Calculated properties

## octafluorocyclobutane adsorbed on bare anatase TiO2(101), non-dissociative adsorption, θ = 0.86 nm⁻²
r2SCAN+rVV10 results
Q_Bader(adsorbate), net: -0.01 e
adsorption-induced vacuum level shift: -0.20 eV

## amorphous In-Ga-Zn oxide (In:Ga:Zn = 4:2:3), O atom (bonded to 2 In, 1 Ga and 1 Zn; to 2 In and 1 Zn without the defect; 2.49 Å from the defect) at interstitial H (charge -1; as H on metal; nearest metals In at 1.8 Å, In at 2.1 Å, Zn at 2.5 Å, Ga at 2.5 Å and Zn at 3.2 Å)
LAK on r2SCAN geometries results
remark: such values missed their lab check; a learned potential made the glass; usually not the lowest form at this charge
C_Q(¹⁷O): -1.87 MHz